Computed values

formula; symmetry; case; theory; remark; ⁵⁹Co HFC principal value Aii of least magnitude [MHz]; principal component of A(⁵⁹Co) with intermediate magnitude [MHz]; principal value of A(⁵⁹Co) with the largest absolute value [MHz]; core contribution to the ⁵⁹Co Fermi-contact hyperfine constant [MHz]
3C-SiC; F-43m; Co on Si's site, 3C polytype, charge -1, spin 2, about D2d symmetry, nucleus: Co with 4 C at 1.99 Å, part of the defect and with the most spin; DFT-HSE06; "transition-metal guests' couplings missed their lab check; the orbital term is left out, and may be large"; -10.0; -133; -133; -165
zinc-blende Si0.5Ge0.5; F-43m, No. 216; substitutional Co on the Si site, an ordered alloy, charge 0, spin 1/2, about C3v symmetry, nucleus: Co with 4 Ge at 2.35 to 2.40 Å, part of the defect and with the most spin; DFT-HSE06; "transition-metal guests' couplings missed their lab check; may be spin-contaminated; the orbital term is left out, and may be large"; 2.05; -174; -174; -518
wurtzite aluminum nitride; -; substitutional Co on the Al site, charge 0, spin 2, about Cs symmetry, nucleus: Co with 4 N at 1.93 to 1.96 Å, part of the defect and with the most spin; DFT-HSE06; "transition-metal guests' couplings missed their lab check; the orbital term is left out, and may be large"; -40.5; -173; -174; -187